First-principles data

* bilayer of GaSe-type GaInSe2 (Se-In-Ga-Se from the bottom) on GaSe-type GaInSe2 (Se-Ga-In-Se from the bottom) midway between AbbA BccB and AbbA CaaC stacking, registry given bottom first, anions in caps: optB86b-vdW (remark: not checked against measurements; sensitive to the choice of valence shells) stacking energy relative to AbbA BccB 16.01 meV per unit cell, vertical separation between the closest atomic planes of neighboring layers 3.198 Å
* the reaction Ru(C6H6)(chd)* → Ru(C6H6)* + chd* on Ru(0001) precovered with 7.5 CO per nm², 1.59 nm² cell, chd: 1,3-cyclohexadiene: harmonic transition-state theory on optB88-vdW//rev-vdW-DF2 (remark: the same calculation in rev-vdW-DF2 missed its lab check on clean surfaces' barriers; the barrier may be too high, as the path starts above the reactants' lowest state; the path may rise further; only an estimate, as no saddle converged; may be too fast, as any rise to the separated fragments isn't counted) lg(k$_{fwd}$/s⁻¹) at 200 °C -8.8, lg(k$_{fwd}$/s⁻¹) at 300 °C -5.0, lg(k$_{fwd}$/s⁻¹) at 400 °C -2.4
* F at the Σ3 (111)[1-10] symmetric tilt grain boundary in fcc Al, most stable site, one solute atom per 0.83 nm²: DFT (r2SCAN) distance between the fluorine solute and its closest aluminum neighbor 1.94 Å, Bader charge on the F solute atom -1.08 e, Voronoi cell volume of the F solute 15.0 Å3
* reaction WH2Cp2* + O* → WH2(Cp)* + cyclo[CH(O)CHCHCHCH]* on W(110): harmonic transition-state theory on RPBE//rev-vdW-DF2 (remark: an adsorbate's ring lies on the surface, and has nearly left its metal; the saddle is only one stage's, and another may be higher; a lower path, on which other bonds change too, may exist; DFT didn't follow the whole path) log10(k$_{f}$/s⁻¹) at 200 °C, per site at unit coverages -11.2, log10(k$_{f}$/s⁻¹) at 300 °C, per site at unit coverages -7.1, log10(k$_{f}$/s⁻¹) at 400 °C, per site at unit coverages -4.2
* AlAs(110) (clean surface), reaction Sb(CH3)3(g) → Sb(CH3)2* + CH3* (dissociative adsorption; Sb(CH3)2 goes to the As atom and CH3 to the Al atom) at two bonded surface atoms (bare Al and bare As), lateral cell size 1.36 nm²: transition-state theory on HSE06-D3(BJ)//r²SCAN+rVV10 (remark: r2SCAN+rVV10 missed its lab check on barriers; a higher saddle may lie on the way) log10 of the reaction rate per free site (s⁻¹) from the gas phase at 1 Torr and 400 °C -0.4, log10 of the reaction rate per free site (s⁻¹) from the gas phase at 1 Torr and 550 °C -0.1, log10 of the reaction rate per free site (s⁻¹) from the gas phase at 1 Torr and 700 °C 0.2, log10(k/s⁻¹) from the adsorbed state at 400 °C 0.8, log10(k/s⁻¹) from the adsorbed state at 550 °C 3.1, log10(k/s⁻¹) from the adsorbed state at 700 °C 4.7
* silanol-terminated SiO$_{2}$ (α-cristobalite, (101) face) with 4.9 single ≡Si–OH sites per nm², O atom (in C5H5O3Ru; bonded to O and C; one of 2 alike) of the adsorbed product of the step O-Ru(C5H5)* + O3 → O-Ru(C5H5O3)* (earlier: RuCp2 binds at O-H and loses Cp as CpH), 0.61 nm⁻² coverage: PBEsol ΔSCF on r²SCAN+rVV10 geometries (remark: its lab check passed, but had no case like this; the product may have lower forms) BE(O 1s) relative to E$_{vac}$ of the surface prior to adsorption (single-line experimental calibration) 539.12 eV, XPS chemical shift of O 1s from the substrate component 1.18 eV
* ferroelectric LiTaO3 [R3c], Nb on Li's site: DD-RSH-CAM nearest-neighbour Nb–O distance, charge state +1 2.17 Å, Nb off-site displacement, q = +1 0.23 Å, nearest-neighbour Nb–O distance, charge state 0 2.18 Å, Nb off-site displacement, q = 0 0.38 Å, nearest-neighbour Nb–O distance, charge state -2 2.19 Å, Nb off-site displacement, q = -2 0.42 Å
* free-standing (110)-cut membrane of rutile-structured GeO$_{2}$ (P42/mnm) comprising 6 cationic layers, 2×1 lateral cell (36 Å²), no adsorbates, 1 substitutional Hf at Ge sites, dopants in cation layer 1 from the surface: PBEsol on r²SCAN+rVV10 geometries (remark: not checked against measurements) solution energy (taking up monoclinic HfO2 and giving off rutile GeO2) 1.341 eV per Hf, dopant-induced shift in the vacuum-level step ΔE$_{vac}$ (dopant side minus far side) -0.20 eV